MnAlSn (Pnma, No. 62) by r2SCAN meta-GGA -> theoretical density 7.268 g cm⁻³, avg. NN distance r_NN 2.611 Å, cell length a 6.534 Å, lattice parameter b 3.252 Å, unit cell dimension c 8.630 Å, average nearest-neighbor distance at the 14-coordinate Sn site 2.923 Å
SrLa₂AlN (P4/mmm, No. 123) by r2SCAN meta-GGA -> theoretical density 4.971 g cm⁻³, avg. NN distance r_NN 2.775 Å, cell length a 5.108 Å, unit cell dimension c 5.203 Å, average nearest-neighbor distance at the 6-coordinate N site 2.570 Å
Hg₂Zn₂Se₃Te (C2, No. 5) by HSE06 hybrid DFT -> theoretical density 6.772 g cm⁻³, avg. NN distance r_NN 2.548 Å, cell length a 13.39 Å, lattice parameter b 6.051 Å, unit cell dimension c 6.061 Å, β angle of the conventional unit cell 116.4 degrees
Ba₃SrAsSbBr₂ (Pm, No. 6) by r2SCAN meta-GGA -> theoretical density 4.494 g cm⁻³, avg. NN distance r_NN 3.288 Å, cell length a 8.234 Å, lattice parameter b 4.851 Å, unit cell dimension c 8.398 Å, β angle of the conventional unit cell 109.4 degrees
Rh₂CuAl₃ (P3̄m1, No. 164) by r2SCAN meta-GGA -> theoretical density 7.347 g cm⁻³, avg. NN distance r_NN 2.574 Å, cell length a 4.203 Å, unit cell dimension c 5.175 Å, average nearest-neighbor distance at the 8-coordinate Rh site 2.579 Å
TaAgZnIn (P4mm, No. 99) by r2SCAN meta-GGA -> theoretical density 11.17 g cm⁻³, avg. NN distance r_NN 2.797 Å, cell length a 2.975 Å, unit cell dimension c 7.881 Å, average nearest-neighbor distance at the 13-coordinate Ta site 2.977 Å
PdPtTe₂O₆ (P1̄, No. 2) by r²SCAN+rVV10 -> theoretical density 7.062 g cm⁻³, avg. NN distance r_NN 1.930 Å, cell length a 3.956 Å, lattice parameter b 6.273 Å, unit cell dimension c 6.330 Å, average nearest-neighbor distance around Pd (CN = 4) 2.018 Å
NiAgAl₂ (Fm3̄m, No. 225) by r2SCAN meta-GGA -> theoretical density 6.623 g cm⁻³, avg. NN distance r_NN 2.619 Å, cell length a 6.047 Å, average nearest-neighbor distance at the 8-coordinate Ag site 2.619 Å
MnCo₄Tl₂In (Pmmm, No. 47) by DFT (PBEsol) -> theoretical density 11.85 g cm⁻³, avg. NN distance r_NN 2.574 Å, cell length a 3.134 Å, lattice parameter b 4.257 Å, unit cell dimension c 8.554 Å, average nearest-neighbor distance at the 14-coordinate Tl site 2.823 Å
RbCl₂ (I4/mmm, No. 139) by r2SCAN meta-GGA -> theoretical density 2.453 g cm⁻³, avg. NN distance r_NN 2.727 Å, cell length a 4.525 Å, unit cell dimension c 20.68 Å, average nearest-neighbor distance at the 9-coordinate Rb site 3.524 Å
LaNi₂B₂C (I4/mmm, No. 139) by r2SCAN meta-GGA -> theoretical density 6.897 g cm⁻³, avg. NN distance r_NN 1.897 Å, cell length a 3.780 Å, unit cell dimension c 9.770 Å, average nearest-neighbor distance at the 4-coordinate Ni site 2.116 Å [experiment: a = 3.801 Å (298 K)]
PdAu₂AgIn (P3m1, No. 156) by r2SCAN meta-GGA -> theoretical density 12.27 g cm⁻³, avg. NN distance r_NN 2.742 Å, cell length a 4.483 Å, unit cell dimension c 5.625 Å, average nearest-neighbor distance at the 11-coordinate Pd site 2.884 Å